DFT results

harmonic transition-state theory on RPBE//rev-vdW-DF2 run on the reaction RhCp(CO)2* → RhCp(CO)* + CO* on Rh(211) precovered with 7.9 O per nm², 1.78 nm² cell (remark: the layer rearranges into a higher form than its reference, and a lower one may exist; an adsorbate's ring lies on the surface, and has nearly left its metal; the barrier may be too high, as the path starts above the reactants' lowest state; may be too fast, as any rise to the separated fragments isn't counted; the reactant is unbound in this method, so this means little) finished: log10 of the forward rate constant in s⁻¹ at 200 °C = 6.3, log10 of the forward rate constant in s⁻¹ at 300 °C = 7.4, log10 of the forward rate constant in s⁻¹ at 400 °C = 8.3
harmonic transition-state theory on optB88-vdW//rev-vdW-DF2 run on CH3NH* dissociation to CH3* + NH* on Ni2Al3(10-11)-Al (remark: the same calculation in rev-vdW-DF2 missed its lab check on barriers) finished: log10 of the forward rate constant in s⁻¹ at 200 °C = -7.8, log10 of the forward rate constant in s⁻¹ at 300 °C = -4.0, log10 of the forward rate constant in s⁻¹ at 400 °C = -1.3, base-10 logarithm of the per-site reverse rate constant in s⁻¹ at 300 °C and unit coverages = -13.1
harmonic transition-state theory on RPBE//rev-vdW-DF2 run on step in which adsorbed Al(CH3)3F and adsorbed RuF4 react to give adsorbed Al(CH3)2F and adsorbed Ru(CH3)F4 on Al/Ru-terminated RuAl(110) (remark: a bond is so stretched that an adsorbate may be little more than its pieces; the path may not begin at the reactant's pose; further bonds break past the saddle) finished: log10 of the forward rate constant in s⁻¹ at 200 °C, per site at unit coverages = 3.4, log10 of the forward rate constant in s⁻¹ at 300 °C, per site at unit coverages = 5.2, log10 of the forward rate constant in s⁻¹ at 400 °C, per site at unit coverages = 6.4
harmonic transition-state theory on r2SCAN+rVV10//rev-vdW-DF2 run on CH3C(O)2CHC(C)O* dissociation into CH3C(O)O* and CHC(C)O* on Ir(100) (remark: the same calculation in rev-vdW-DF2 missed its lab check on barriers) finished: log10 of the forward rate constant in s⁻¹ at 200 °C = 4.5, log10 of the forward rate constant in s⁻¹ at 300 °C = 6.1, log10 of the forward rate constant in s⁻¹ at 400 °C = 7.3, base-10 logarithm of the per-site reverse rate constant in s⁻¹ at 300 °C and unit coverages = -2.3
harmonic transition-state theory on optB88-vdW//rev-vdW-DF2 run on reaction AlH(Cp)* → AlH* + (Cp)* on Al-terminated D023-ZrAl3(110) (remark: the same calculation in rev-vdW-DF2 missed its lab check on barriers) finished: log10 of the forward rate constant in s⁻¹ at 200 °C = 7.9, log10 of the forward rate constant in s⁻¹ at 300 °C = 8.7, log10 of the forward rate constant in s⁻¹ at 400 °C = 9.3, base-10 logarithm of the per-site reverse rate constant in s⁻¹ at 300 °C and unit coverages = 10.0
harmonic transition-state theory on rev-vdW-DF2 run on the reaction Mo(N(CH3)2)4* → Mo(N(CH3)2)3* + N(CH3)2* on Si-terminated tetragonal MoSi2(112) precovered with 4.8 H per nm², 1.65 nm² cell (remark: this method missed its lab check on clean surfaces' barriers; the saddle has no imaginary mode on a rigid slab; the surface itself rearranges; may be too fast, as any rise to the separated fragments isn't counted) finished: log10 of the forward rate constant in s⁻¹ at 200 °C = 9.3, log10 of the forward rate constant in s⁻¹ at 300 °C = 10.1, log10 of the forward rate constant in s⁻¹ at 400 °C = 10.6
harmonic transition-state theory on r2SCAN+rVV10//rev-vdW-DF2 run on Si3H8* scission to SiH3SiHSiH3* + H* on Si-terminated CoSi2 (111) precovered by 3.4 C5H4Et (EtCp) nm⁻², surface cell area 1.49 nm² (remark: the same calculation in rev-vdW-DF2 missed its lab check on clean surfaces' barriers; the layer has a lower arrangement that the search missed) finished: log10 of the forward rate constant in s⁻¹ at 200 °C = -10.7, log10 of the forward rate constant in s⁻¹ at 300 °C = -7.0, log10 of the forward rate constant in s⁻¹ at 400 °C = -4.4, log10 of the probability of reaction per impinging gas molecule at 300 °C, provided the layer does not block it = -20.0
harmonic transition-state theory on RPBE//rev-vdW-DF2 run on reaction Hf(NH2)CpCl2* → Hf(NH2)CpCl* + Cl* on Hf/N-terminated HfN(100) finished: log10 of the forward rate constant in s⁻¹ at 200 °C = 9.8, log10 of the forward rate constant in s⁻¹ at 300 °C = 10.3, log10 of the forward rate constant in s⁻¹ at 400 °C = 10.7
harmonic transition-state theory on RPBE//rev-vdW-DF2 run on CH3CH2OH* → CH3CH2O* + H* on Mo(110) precovered with 3.6 PF3/nm², surface cell area 1.12 nm² finished: log10 of the forward rate constant in s⁻¹ at 200 °C = 9.5, log10 of the forward rate constant in s⁻¹ at 300 °C = 10.1, log10 of the forward rate constant in s⁻¹ at 400 °C = 10.6, base-10 logarithm of the per-site reverse rate constant in s⁻¹ at 300 °C and unit coverages = 0.6
harmonic transition-state theory on optB88-vdW//rev-vdW-DF2 run on reaction Si2Cl6* → 2 SiCl3* on Ni-terminated δ-Ni2Si(100) (axes b < a < c) precovered with 1.9 CH2CHCH2 per nm², surface cell area 1.05 nm² (remark: the same calculation in rev-vdW-DF2 missed its lab check on clean surfaces' barriers; the barrier may be too high, as the path starts above the reactants' lowest state; the layer rearranges into a higher form than its reference, and a lower one may exist; may be too fast, as any rise to the separated fragments isn't counted) finished: log10 of the forward rate constant in s⁻¹ at 200 °C = -0.8, log10 of the forward rate constant in s⁻¹ at 300 °C = 1.8, log10 of the forward rate constant in s⁻¹ at 400 °C = 3.6, log10 of the probability of reaction per impinging gas molecule at 300 °C, provided the layer does not block it = -6.1
harmonic transition-state theory on RPBE//rev-vdW-DF2 run on dissociation of adsorbed CH3CH2I into adsorbed C2H5 and I on Cu(111) (remark: a structure isn't fully relaxed; the reactant is unbound in this method, so this means little) finished: log10 of the forward rate constant in s⁻¹ at 200 °C = 9.5, log10 of the forward rate constant in s⁻¹ at 300 °C = 10.2, log10 of the forward rate constant in s⁻¹ at 400 °C = 10.8
harmonic transition-state theory on r2SCAN+rVV10//rev-vdW-DF2 run on (CH3)3CNH2(ads) → CH3C(CH2)(CH3)NH2(ads) + H(ads) on Ru(0001) with 1.3 nm⁻² of preadsorbed 2,3-dimethylbutadiene, 1.59 nm² cell, dmbd: 2,3-dimethylbutadiene (remark: the same calculation in rev-vdW-DF2 missed its lab check on clean surfaces' barriers; may be too fast, as any rise to the separated fragments isn't counted) finished: log10 of the forward rate constant in s⁻¹ at 200 °C = 7.5, log10 of the forward rate constant in s⁻¹ at 300 °C = 8.3, log10 of the forward rate constant in s⁻¹ at 400 °C = 8.9
harmonic transition-state theory on RPBE//rev-vdW-DF2 run on surface reaction cyclo[CH2CH2CH2CH2CH2CH2CH2CH2]* -> cyclo[CH2CH2CH2CH2CH2CH2CH2CH]* + H* on the (001) face of η2-CuAl, Al/Cu-terminated, in the b < c < a setting (remark: the reactant is unbound in this method, so this means little) finished: log10 of the forward rate constant in s⁻¹ at 200 °C = -3.3, log10 of the forward rate constant in s⁻¹ at 300 °C = -0.6, log10 of the forward rate constant in s⁻¹ at 400 °C = 1.3
harmonic transition-state theory on r2SCAN+rVV10//rev-vdW-DF2 run on bromine loss from adsorbed TiBr4 (TiBr4* → TiBr3* + Br*) on the Si-terminated C54-TiSi2(111) slab carrying 3.7 preadsorbed N(CH3)2/nm², surface cell area 1.36 nm² (remark: the same calculation in rev-vdW-DF2 missed its lab check on clean surfaces' barriers; an adsorbed state may be short-lived; the surface itself rearranges; the layer rearranges into a higher form than its reference, and a lower one may exist; the barrier may be far too high, as the top wasn't joined to the reactant; no saddle, as the path falls straight to the products; may be too fast, as any rise to the separated fragments isn't counted) finished: log10 of the forward rate constant in s⁻¹ at 200 °C = -3.0, log10 of the forward rate constant in s⁻¹ at 300 °C = -0.4, log10 of the forward rate constant in s⁻¹ at 400 °C = 1.4
harmonic transition-state theory on r2SCAN+rVV10//rev-vdW-DF2 run on Al(CH2CHCH2)Cl(a) → Al(CH2CHCH2)(a) + Cl(a) on the Al-terminated (100) face of NiAl (remark: the same calculation in rev-vdW-DF2 missed its lab check on barriers) finished: log10 of the forward rate constant in s⁻¹ at 200 °C = 8.7, log10 of the forward rate constant in s⁻¹ at 300 °C = 9.4, log10 of the forward rate constant in s⁻¹ at 400 °C = 9.9, base-10 logarithm of the per-site reverse rate constant in s⁻¹ at 300 °C and unit coverages = 7.5
harmonic transition-state theory on optB88-vdW//rev-vdW-DF2 run on dissociation of adsorbed PFO into adsorbed PF and O on Co(0001) (remark: the same calculation in rev-vdW-DF2 missed its lab check on barriers) finished: log10 of the forward rate constant in s⁻¹ at 200 °C = 4.9, log10 of the forward rate constant in s⁻¹ at 300 °C = 6.3, log10 of the forward rate constant in s⁻¹ at 400 °C = 7.2, base-10 logarithm of the per-site reverse rate constant in s⁻¹ at 300 °C and unit coverages = 4.3
harmonic transition-state theory on RPBE//rev-vdW-DF2 run on SiClF* dissociation to SiCl* + F* over Si-terminated HfSi(210) (lattice constants b < c < a) finished: log10 of the forward rate constant in s⁻¹ at 200 °C = 7.2, log10 of the forward rate constant in s⁻¹ at 300 °C = 8.2, log10 of the forward rate constant in s⁻¹ at 400 °C = 8.9, base-10 logarithm of the per-site reverse rate constant in s⁻¹ at 300 °C and unit coverages = 6.2
harmonic transition-state theory on RPBE//rev-vdW-DF2 run on SiH3Cl* dissociation to SiH3* + Cl* on the (10-12) face of Si-terminated NbSi2 carrying 7.8 CH3 per nm², surface cell area 1.53 nm² (remark: the surface itself rearranges; the layer rearranges into a higher form than its reference, and a lower one may exist; the barrier may be too high, as the path starts above the reactants' lowest state; may include a further rebuilding of the surface; the barrier may be too low, as DFT didn't follow the whole path; the reactant is unbound in this method, so this means little) finished: log10 of the forward rate constant in s⁻¹ at 200 °C = 2.1, log10 of the forward rate constant in s⁻¹ at 300 °C = 4.0, log10 of the forward rate constant in s⁻¹ at 400 °C = 5.3
harmonic transition-state theory on RPBE//rev-vdW-DF2 run on the reaction Al(CH3CH(CH2)CH3)2(dmap)* → Al(CH3CH(CH2)CH3)(dmap)* + CH3CH(CH2)CH3* on Al/Cu-terminated θ-CuAl2(101), dmap: 1-dimethylamino-2-propoxide finished: log10 of the forward rate constant in s⁻¹ at 200 °C = 0.4, log10 of the forward rate constant in s⁻¹ at 300 °C = 2.5, log10 of the forward rate constant in s⁻¹ at 400 °C = 4.0, base-10 logarithm of the per-site reverse rate constant in s⁻¹ at 300 °C and unit coverages = -2.4, log10 of the reaction probability per incident gas molecule at 300 °C = -17.9
harmonic transition-state theory on RPBE//rev-vdW-DF2 run on reaction SiCl4* → SiCl3* + Cl* on Si-terminated PtSi(011) (axes b < a < c) precovered with 5.7 Cl per nm², surface cell area 1.58 nm² (remark: the surface itself rearranges; the barrier may be too high, as the path starts above the reactants' lowest state; the saddle has no imaginary mode on a rigid slab; the layer rearranges into a higher form than its reference, and a lower one may exist; may be too fast, as any rise to the separated fragments isn't counted; the reactant is unbound in this method, so this means little) finished: log10 of the forward rate constant in s⁻¹ at 200 °C = -24.9, log10 of the forward rate constant in s⁻¹ at 300 °C = -18.5, log10 of the forward rate constant in s⁻¹ at 400 °C = -13.9
harmonic transition-state theory on r2SCAN+rVV10//rev-vdW-DF2 run on reaction NiCp(NO)* → Ni(Cp)* + NO* on Si-terminated NiSi2(111) precovered with 5.2 I per nm², surface cell area 1.15 nm² (remark: the same calculation in rev-vdW-DF2 missed its lab check on clean surfaces' barriers; an adsorbed state may be short-lived; may be too fast, as any rise to the separated fragments isn't counted) finished: log10 of the forward rate constant in s⁻¹ at 200 °C = 8.4, log10 of the forward rate constant in s⁻¹ at 300 °C = 9.3, log10 of the forward rate constant in s⁻¹ at 400 °C = 9.9
harmonic transition-state theory on r2SCAN+rVV10//rev-vdW-DF2 run on elementary step Co(CH2CHCH2)(CO)3* → Co(CO)3* + CH2CHCH2* on CoSi(100) (Co/Si termination) precovered with 15.4 H per nm², surface cell area 1.56 nm² (remark: the same calculation in rev-vdW-DF2 missed its lab check on clean surfaces' barriers; an adsorbed state may be short-lived; DFT didn't follow the whole path; the slab's lower magnetic state isn't used; may be too fast, as any rise to the separated fragments isn't counted) finished: log10 of the forward rate constant in s⁻¹ at 200 °C = 5.6, log10 of the forward rate constant in s⁻¹ at 300 °C = 7.0, log10 of the forward rate constant in s⁻¹ at 400 °C = 8.0
harmonic transition-state theory on RPBE//rev-vdW-DF2 run on the reaction RuF5* + H* → RuF4* + HF* on Ru/Si-terminated CsCl-type RuSi(110) precovered with 10.3 H per nm², 0.97 nm² cell (remark: the layer rearranges into a higher form than its reference, and a lower one may exist; it may split as it lands; an adsorbed state may be short-lived; the barrier may be far too high, as the path may not begin at the reactant's lowest pose; the surface itself rearranges; a lower path, on which other bonds change too, may exist; may be too fast, as any rise to the separated fragments isn't counted) finished: log10 of the forward rate constant in s⁻¹ at 200 °C, per site at unit coverages = -16.9, log10 of the forward rate constant in s⁻¹ at 300 °C, per site at unit coverages = -11.9, log10 of the forward rate constant in s⁻¹ at 400 °C, per site at unit coverages = -8.3